Relaxed structures from a DFT study of As on Ge's site at the Lomer edge dislocation in Ge (Fd-3m)

They can include metastable forms and reference structures, such as a clean host or a free molecule. Learned potentials proposed many of the starting structures, and made any amorphous part.

The defect in the dipole's cell (AsGe559, charge -1), relaxed in r2SCAN:
560
Lattice="19.962 -20.1924 -2.0262 19.9653 20.1924 1.9898 0 0 16.0607" pbc="T T T"
Ge 20.047 -18.036 -0.018
Ge 22.152 -16.585 -0.02
Ge 18.171 -16.539 -0.016
Ge 20.5 -12.266 -0.017
Ge 24.512 -12.271 -0.022
Ge 16.591 -12.205 -0.014
Ge 12.66 -12.074 -0.011
Ge 10.642 -10.756 -0.009
Ge 14.668 -10.756 -0.013
Ge 18.568 -10.789 -0.015
Ge 22.511 -10.819 -0.019
Ge 26.579 -10.847 -0.025
Ge 8.648 -6.766 -0.008
Ge 12.648 -6.764 -0.011
Ge 16.528 -6.601 -0.014
Ge 20.406 -6.493 -0.017
Ge 24.437 -6.457 -0.022
Ge 28.559 -6.313 -0.026
Ge 32.654 -6.311 -0.031
Ge 10.646 -5.47 -0.009
Ge 6.782 -5.26 -0.007
Ge 14.514 -5.258 -0.012
Ge 18.37 -5.055 -0.015
Ge 22.349 -5.036 -0.019
Ge 26.405 -4.958 -0.023
Ge 34.81 -4.957 -0.034
Ge 30.607 -4.778 -0.03
Ge 9.403 -1.305 -0.009
Ge 11.897 -1.304 -0.01
Ge 5.636 -0.819 -0.004
Ge 15.665 -0.818 -0.014
Ge 1.607 -0.746 -0.001
Ge 19.69 -0.748 -0.018
Ge 23.715 -0.699 -0.019
Ge 37.503 -0.697 -0.037
Ge 27.811 -0.568 -0.025
Ge 33.415 -0.559 -0.019
Ge 19.687 -19.44 1.991
Ge 22.344 -15.154 1.988
Ge 18.367 -15.129 1.995
Ge 20.405 -13.692 1.99
Ge 24.434 -13.735 1.985
Ge 16.527 -13.582 1.989
Ge 10.646 -9.42 1.999
Ge 14.667 -9.416 1.996
Ge 18.566 -9.395 1.993
Ge 22.511 -9.368 1.989
Ge 26.578 -9.347 1.983
Ge 30.608 -9.336 1.98
Ge 8.63 -8.098 2
Ge 12.66 -8.096 1.996
Ge 16.595 -7.973 1.994
Ge 20.5 -7.92 1.991
Ge 24.514 -7.92 1.986
Ge 28.587 -7.826 1.982
Ge 10.649 -4.167 1.998
Ge 6.871 -3.897 2
Ge 14.431 -3.895 1.996
Ge 18.187 -3.638 1.992
Ge 22.162 -3.606 1.988
Ge 26.261 -3.501 1.985
Ge 34.955 -3.498 1.974
Ge 30.601 -3.247 1.979
Ge 8.875 -2.593 1.999
Ge 12.423 -2.595 1.997
Ge 5.188 -2.216 2.003
Ge 16.114 -2.214 1.994
Ge 20.064 -2.15 1.99
Ge 24.072 -2.11 1.99
Ge 37.146 -2.111 1.97
Ge 28.235 -1.976 1.983
Ge 32.975 -1.98 1.976
Ge 8.277 1.974 2.002
Ge 13.021 1.973 1.996
Ge 4.106 2.115 2.007
Ge 17.184 2.115 1.989
Ge 21.193 2.157 1.988
Ge 25.139 2.218 1.984
Ge 36.068 2.206 1.975
Ge 28.823 2.595 1.982
As 32.377 2.596 1.979
Ge 10.649 3.244 1.999
Ge 6.303 3.499 2.003
Ge 14.991 3.503 1.993
Ge 19.094 3.612 1.99
Ge 23.068 3.65 1.986
Ge 26.816 3.909 1.982
Ge 34.419 3.928 1.978
Ge 30.583 4.185 1.978
Ge 8.627 7.826 2.001
Ge 12.668 7.828 1.996
Ge 16.743 7.926 1.992
Ge 20.754 7.929 1.987
Ge 24.661 7.984 1.984
Ge 28.597 8.108 1.982
Ge 10.647 9.338 1.998
Ge 14.676 9.35 1.995
Ge 18.744 9.377 1.989
Ge 22.687 9.404 1.985
Ge 26.587 9.428 1.983
Ge 24.735 13.588 1.984
Ge 16.821 13.742 1.992
Ge 20.855 13.703 1.988
Ge 22.894 15.136 1.986
Ge 18.912 15.16 1.99
Ge 20.06 -18.035 3.999
Ge 22.161 -16.586 3.996
Ge 18.185 -16.545 4.002
Ge 20.499 -12.266 3.999
Ge 24.511 -12.271 3.994
Ge 16.588 -12.211 4.002
Ge 12.659 -12.077 4.01
Ge 10.642 -10.759 4.006
Ge 14.667 -10.759 4.002
Ge 18.565 -10.793 3.998
Ge 22.51 -10.819 3.996
Ge 26.578 -10.847 3.99
Ge 8.648 -6.767 4.008
Ge 12.648 -6.764 4.004
Ge 16.528 -6.601 4.002
Ge 20.406 -6.493 3.998
Ge 24.437 -6.457 3.993
Ge 28.559 -6.313 3.99
Ge 32.654 -6.311 3.985
Ge 10.646 -5.47 4.006
Ge 6.782 -5.26 4.008
Ge 14.514 -5.258 4.003
Ge 18.37 -5.055 4
Ge 22.349 -5.035 3.996
Ge 26.405 -4.958 3.994
Ge 34.81 -4.957 3.982
Ge 30.607 -4.778 3.988
Ge 9.403 -1.306 4.006
Ge 11.897 -1.304 4.005
Ge 5.636 -0.819 4.011
Ge 15.665 -0.818 4.001
Ge 1.607 -0.746 4.014
Ge 19.69 -0.748 3.997
Ge 23.715 -0.699 3.997
Ge 37.503 -0.697 3.978
Ge 27.811 -0.567 3.989
Ge 33.415 -0.559 3.971
Ge 7.866 0.559 4.009
Ge 13.435 0.561 4.003
Ge 3.76 0.699 4.015
Ge 17.539 0.703 3.997
Ge 21.566 0.756 3.996
Ge 25.586 0.827 3.995
Ge 35.632 0.826 3.991
Ge 29.334 1.314 3.993
Ge 31.833 1.281 4.023
Ge 10.648 4.778 4.006
Ge 6.443 4.96 4.011
Ge 14.851 4.962 4
Ge 18.907 5.042 3.997
Ge 22.883 5.065 3.993
Ge 26.738 5.267 3.993
Ge 34.466 5.276 4.005
Ge 30.623 5.479 4.002
Ge 8.6 6.311 4.008
Ge 12.696 6.314 4.004
Ge 16.818 6.463 4
Ge 20.847 6.503 3.995
Ge 24.724 6.612 3.992
Ge 28.61 6.766 3.982
Ge 32.61 6.791 3.987
Ge 14.677 10.85 4.003
Ge 18.746 10.829 3.997
Ge 22.69 10.799 3.993
Ge 26.592 10.769 3.991
Ge 24.665 12.216 3.992
Ge 16.743 12.277 3.999
Ge 20.758 12.275 3.995
Ge 12.666 12.368 4.004
Ge 19.1 16.591 3.998
Ge 23.081 16.554 3.994
Ge 21.202 18.041 3.996
Ge 19.688 -19.441 6.005
Ge 22.345 -15.153 6.004
Ge 18.368 -15.127 6.009
Ge 20.405 -13.693 6.006
Ge 24.436 -13.735 6.001
Ge 16.525 -13.582 6.011
Ge 10.645 -9.421 6.014
Ge 14.667 -9.418 6.01
Ge 18.565 -9.396 6.007
Ge 22.51 -9.368 6.004
Ge 26.578 -9.346 5.998
Ge 30.608 -9.336 5.995
Ge 8.63 -8.099 6.015
Ge 12.66 -8.098 6.011
Ge 16.594 -7.974 6.009
Ge 20.499 -7.921 6.006
Ge 24.513 -7.92 6.002
Ge 28.587 -7.825 5.997
Ge 10.649 -4.168 6.014
Ge 6.87 -3.897 6.015
Ge 14.43 -3.895 6.011
Ge 18.186 -3.638 6.007
Ge 22.162 -3.606 6.003
Ge 26.262 -3.499 6
Ge 34.947 -3.489 5.985
Ge 30.602 -3.241 5.993
Ge 8.875 -2.594 6.014
Ge 12.423 -2.595 6.013
Ge 5.188 -2.216 6.018
Ge 16.113 -2.214 6.01
Ge 20.064 -2.15 6.005
Ge 24.072 -2.11 6.006
Ge 37.145 -2.109 5.987
Ge 28.233 -1.971 6.001
Ge 32.971 -1.961 5.992
Ge 8.279 1.974 6.017
Ge 13.021 1.973 6.011
Ge 4.112 2.114 6.023
Ge 17.182 2.115 6.004
Ge 21.19 2.157 6.004
Ge 25.134 2.221 6.001
Ge 36.081 2.221 5.997
Ge 28.826 2.605 6.006
Ge 32.384 2.615 6.006
Ge 10.65 3.244 6.014
Ge 6.307 3.499 6.019
Ge 14.99 3.503 6.008
Ge 19.091 3.612 6.006
Ge 23.064 3.649 6.002
Ge 26.816 3.903 6
Ge 34.398 3.901 6.003
Ge 30.602 4.175 6.007
Ge 8.626 7.826 6.016
Ge 12.668 7.828 6.011
Ge 16.743 7.926 6.007
Ge 20.754 7.929 6.002
Ge 24.662 7.983 6
Ge 28.6 8.1 5.994
Ge 10.647 9.337 6.013
Ge 14.676 9.35 6.01
Ge 18.744 9.377 6.004
Ge 22.688 9.403 6.001
Ge 26.591 9.423 5.995
Ge 24.735 13.588 5.999
Ge 16.821 13.742 6.008
Ge 20.855 13.702 6.003
Ge 22.893 15.136 6.001
Ge 18.912 15.16 6.006
Ge 20.059 -18.034 8.012
Ge 22.161 -16.586 8.01
Ge 18.182 -16.546 8.014
Ge 20.5 -12.266 8.014
Ge 24.512 -12.27 8.009
Ge 16.592 -12.207 8.017
Ge 12.66 -12.08 8.019
Ge 10.643 -10.761 8.021
Ge 14.666 -10.761 8.017
Ge 18.567 -10.791 8.015
Ge 22.511 -10.819 8.011
Ge 26.579 -10.846 8.006
Ge 8.647 -6.767 8.023
Ge 12.647 -6.766 8.019
Ge 16.528 -6.602 8.017
Ge 20.405 -6.494 8.013
Ge 24.437 -6.456 8.008
Ge 28.559 -6.311 8.004
Ge 32.654 -6.308 7.999
Ge 10.646 -5.471 8.021
Ge 6.781 -5.26 8.023
Ge 14.514 -5.259 8.018
Ge 18.369 -5.055 8.015
Ge 22.348 -5.036 8.011
Ge 26.405 -4.957 8.008
Ge 34.807 -4.951 7.995
Ge 30.607 -4.775 8.002
Ge 9.403 -1.306 8.022
Ge 11.897 -1.304 8.02
Ge 5.636 -0.82 8.026
Ge 15.664 -0.818 8.016
Ge 1.607 -0.746 8.03
Ge 19.688 -0.748 8.013
Ge 23.713 -0.698 8.012
Ge 37.5 -0.694 7.994
Ge 27.812 -0.558 8.006
Ge 33.395 -0.554 8.001
Ge 7.867 0.559 8.024
Ge 13.434 0.561 8.019
Ge 3.761 0.699 8.03
Ge 17.538 0.703 8.012
Ge 21.564 0.756 8.011
Ge 25.585 0.826 8.009
Ge 35.625 0.825 8.001
Ge 29.354 1.304 8.007
Ge 31.848 1.301 8.004
Ge 10.649 4.778 8.021
Ge 6.444 4.96 8.027
Ge 14.851 4.962 8.016
Ge 18.906 5.042 8.012
Ge 22.882 5.066 8.009
Ge 26.738 5.267 8.007
Ge 34.475 5.271 8.006
Ge 30.608 5.484 8.009
Ge 8.601 6.312 8.024
Ge 12.696 6.314 8.019
Ge 16.818 6.463 8.015
Ge 20.845 6.503 8.01
Ge 24.724 6.611 8.007
Ge 28.604 6.774 8.006
Ge 32.609 6.777 8.003
Ge 18.746 10.829 8.012
Ge 22.691 10.799 8.008
Ge 26.593 10.767 8.003
Ge 14.677 10.85 8.018
Ge 24.666 12.214 8.005
Ge 16.742 12.277 8.015
Ge 20.758 12.275 8.01
Ge 12.666 12.369 8.019
Ge 19.098 16.593 8.013
Ge 23.08 16.553 8.01
Ge 21.202 18.04 8.012
Ge 19.688 -19.441 10.019
Ge 22.345 -15.154 10.018
Ge 18.368 -15.127 10.021
Ge 20.405 -13.693 10.02
Ge 24.435 -13.735 10.016
Ge 16.525 -13.582 10.023
Ge 10.645 -9.421 10.028
Ge 14.667 -9.418 10.024
Ge 18.565 -9.396 10.024
Ge 22.511 -9.367 10.019
Ge 26.579 -9.346 10.013
Ge 30.608 -9.335 10.01
Ge 8.63 -8.099 10.03
Ge 12.66 -8.098 10.027
Ge 16.594 -7.974 10.024
Ge 20.499 -7.921 10.023
Ge 24.514 -7.919 10.017
Ge 28.588 -7.824 10.012
Ge 10.649 -4.168 10.028
Ge 6.871 -3.898 10.03
Ge 14.43 -3.895 10.026
Ge 18.186 -3.639 10.022
Ge 22.162 -3.605 10.018
Ge 26.262 -3.498 10.015
Ge 34.95 -3.493 10.005
Ge 30.603 -3.24 10.01
Ge 8.875 -2.594 10.029
Ge 12.423 -2.595 10.028
Ge 5.188 -2.216 10.033
Ge 16.113 -2.214 10.024
Ge 20.063 -2.15 10.02
Ge 24.071 -2.109 10.02
Ge 37.145 -2.11 10
Ge 28.232 -1.97 10.013
Ge 32.974 -1.971 10.006
Ge 8.279 1.974 10.032
Ge 13.021 1.973 10.026
Ge 4.113 2.115 10.038
Ge 17.182 2.115 10.019
Ge 21.189 2.158 10.018
Ge 25.134 2.221 10.014
Ge 36.076 2.224 10.006
Ge 28.829 2.602 10.012
Ge 32.38 2.602 10.01
Ge 10.65 3.244 10.029
Ge 6.307 3.499 10.034
Ge 14.989 3.503 10.024
Ge 19.091 3.612 10.021
Ge 23.064 3.649 10.016
Ge 26.819 3.9 10.013
Ge 34.388 3.9 10.008
Ge 30.604 4.172 10.009
Ge 8.627 7.826 10.031
Ge 12.668 7.828 10.027
Ge 16.743 7.926 10.022
Ge 20.753 7.93 10.018
Ge 24.661 7.984 10.015
Ge 28.593 8.109 10.013
Ge 10.647 9.338 10.029
Ge 14.676 9.35 10.026
Ge 18.743 9.378 10.02
Ge 22.687 9.404 10.016
Ge 26.587 9.429 10.014
Ge 24.736 13.585 10.014
Ge 16.819 13.746 10.021
Ge 20.854 13.703 10.018
Ge 22.895 15.134 10.016
Ge 18.912 15.161 10.02
Ge 20.06 -18.035 12.026
Ge 22.161 -16.586 12.025
Ge 18.185 -16.545 12.027
Ge 20.499 -12.266 12.028
Ge 24.511 -12.271 12.024
Ge 16.588 -12.211 12.032
Ge 12.659 -12.076 12.027
Ge 10.642 -10.758 12.036
Ge 14.667 -10.759 12.032
Ge 18.564 -10.793 12.032
Ge 22.51 -10.819 12.027
Ge 26.579 -10.847 12.021
Ge 8.648 -6.767 12.038
Ge 12.648 -6.764 12.034
Ge 16.528 -6.601 12.032
Ge 20.406 -6.493 12.028
Ge 24.437 -6.456 12.024
Ge 28.559 -6.31 12.02
Ge 32.654 -6.308 12.015
Ge 10.646 -5.47 12.036
Ge 6.781 -5.26 12.038
Ge 14.514 -5.258 12.034
Ge 18.37 -5.055 12.031
Ge 22.349 -5.035 12.026
Ge 26.405 -4.957 12.023
Ge 34.807 -4.951 12.014
Ge 30.607 -4.775 12.017
Ge 9.403 -1.306 12.037
Ge 11.897 -1.304 12.035
Ge 5.636 -0.819 12.041
Ge 15.664 -0.819 12.031
Ge 1.607 -0.746 12.044
Ge 19.689 -0.748 12.028
Ge 23.713 -0.698 12.026
Ge 37.5 -0.694 12.008
Ge 27.812 -0.558 12.019
Ge 33.395 -0.554 12.012
Ge 7.866 0.559 12.039
Ge 13.434 0.56 12.034
Ge 3.761 0.699 12.045
Ge 17.538 0.703 12.027
Ge 21.564 0.756 12.026
Ge 25.585 0.826 12.021
Ge 35.625 0.825 12.009
Ge 29.354 1.304 12.015
Ge 31.848 1.301 12.016
Ge 10.649 4.778 12.037
Ge 6.444 4.96 12.042
Ge 14.851 4.962 12.031
Ge 18.906 5.042 12.027
Ge 22.882 5.065 12.023
Ge 26.738 5.267 12.018
Ge 34.475 5.271 12.01
Ge 30.607 5.485 12.009
Ge 8.6 6.312 12.039
Ge 12.695 6.314 12.034
Ge 16.818 6.463 12.03
Ge 20.845 6.503 12.025
Ge 24.724 6.611 12.021
Ge 28.604 6.774 12.019
Ge 32.609 6.777 12.014
Ge 18.744 10.832 12.027
Ge 22.69 10.799 12.024
Ge 26.593 10.767 12.024
Ge 14.677 10.852 12.033
Ge 24.666 12.214 12.024
Ge 16.74 12.282 12.03
Ge 20.757 12.276 12.025
Ge 12.666 12.37 12.034
Ge 19.099 16.593 12.029
Ge 23.081 16.553 12.024
Ge 21.202 18.04 12.026
Ge 19.687 -19.44 14.033
Ge 22.344 -15.154 14.033
Ge 18.368 -15.129 14.035
Ge 20.405 -13.692 14.035
Ge 24.434 -13.735 14.031
Ge 16.526 -13.583 14.044
Ge 10.646 -9.419 14.043
Ge 14.667 -9.416 14.039
Ge 18.566 -9.394 14.038
Ge 22.511 -9.368 14.034
Ge 26.578 -9.346 14.028
Ge 30.608 -9.335 14.025
Ge 8.63 -8.098 14.045
Ge 12.66 -8.096 14.042
Ge 16.594 -7.973 14.039
Ge 20.5 -7.919 14.037
Ge 24.514 -7.919 14.032
Ge 28.587 -7.825 14.027
Ge 10.649 -4.167 14.044
Ge 6.871 -3.897 14.046
Ge 14.43 -3.895 14.041
Ge 18.186 -3.638 14.038
Ge 22.162 -3.605 14.033
Ge 26.262 -3.499 14.031
Ge 34.947 -3.489 14.025
Ge 30.602 -3.241 14.026
Ge 8.875 -2.593 14.044
Ge 12.423 -2.595 14.043
Ge 5.188 -2.215 14.048
Ge 16.113 -2.214 14.04
Ge 20.064 -2.15 14.035
Ge 24.072 -2.109 14.034
Ge 37.144 -2.108 14.015
Ge 28.233 -1.971 14.024
Ge 32.971 -1.961 14.021
Ge 8.279 1.974 14.047
Ge 13.021 1.973 14.041
Ge 17.183 2.115 14.034
Ge 21.19 2.157 14.033
Ge 25.134 2.22 14.028
Ge 36.081 2.221 14.014
Ge 28.826 2.605 14.016
Ge 32.384 2.615 14.013
Ge 10.65 3.244 14.044
Ge 6.307 3.499 14.049
Ge 14.99 3.503 14.039
Ge 19.091 3.612 14.036
Ge 23.064 3.649 14.031
Ge 26.816 3.903 14.025
Ge 34.398 3.901 14.014
Ge 30.601 4.175 14.011
Ge 8.627 7.826 14.046
Ge 12.668 7.828 14.042
Ge 16.743 7.926 14.037
Ge 20.754 7.929 14.032
Ge 24.662 7.983 14.029
Ge 28.6 8.1 14.031
Ge 10.647 9.338 14.044
Ge 14.676 9.35 14.04
Ge 18.743 9.378 14.034
Ge 22.688 9.403 14.031
Ge 26.592 9.423 14.032
Ge 24.735 13.589 14.03
Ge 16.819 13.746 14.04
Ge 20.854 13.703 14.034
Ge 22.893 15.137 14.032
Ge 18.911 15.161 14.036
Ge 4.112 2.114 14.053
Ge 13.435 0.561 16.049
Ge 17.539 0.703 16.042
Ge 21.566 0.756 16.041
Ge 25.587 0.827 16.036
Ge 35.631 0.827 16.02
Ge 29.332 1.314 16.03
Ge 31.832 1.281 15.996
Ge 14.851 4.962 16.046
Ge 18.907 5.042 16.043
Ge 22.883 5.065 16.038
Ge 26.738 5.267 16.032
Ge 34.466 5.276 16.012
Ge 30.624 5.479 16.016
Ge 12.696 6.314 16.049
Ge 16.818 6.463 16.045
Ge 20.847 6.503 16.04
Ge 24.724 6.612 16.037
Ge 28.61 6.765 16.043
Ge 32.611 6.791 16.03
Ge 18.746 10.829 16.042
Ge 22.69 10.799 16.039
Ge 26.592 10.77 16.036
Ge 14.677 10.85 16.048
Ge 24.665 12.216 16.037
Ge 16.742 12.278 16.045
Ge 20.758 12.276 16.04
Ge 12.666 12.369 16.048
Ge 19.098 16.593 16.044
Ge 23.08 16.554 16.04
Ge 21.201 18.041 16.042
Ge 7.866 0.559 16.054
Ge 3.76 0.699 16.06
Ge 10.648 4.778 16.052
Ge 6.443 4.96 16.057
Ge 8.6 6.311 16.054
